Computed values

Formula, System, Functional, Remark, O-H stretching frequency in the harmonic approximation [cm⁻¹], O–H bond distance [angstrom], Bader net charge on hydrogen [e]
H_i in amorphous SnO₂, "+1 charge state, OH with O bonded to Sn×2 (2.05/2.06 Å), d(H···O) = 1.76 Å to the next O", r2SCAN meta-GGA, a learned potential made the glass; this method's wavenumbers just missed their lab check, 3097, 1.000, 0.64
a-Sn-Zn-O (Sn:Zn = 1:2) containing an H_i defect, "charge state q = +1, hydroxyl with r(O–Zn) = 1.97, 2.00, 2.06 Å and r(H···O) = 1.59 Å to the next O", r2SCAN meta-GGA, a learned potential made the glass; this method's wavenumbers just missed their lab check, 3059, 0.997, 0.62